InGa2Sb3 (I-4m2, no. 119) | DFT-PBEsol | computed band gap: 0.00 eV
MgZn2Se3 (I-4m2, no. 119) | WC (remark: without LO-TO splitting) | highest zone-center phonon frequency: 328 cm-1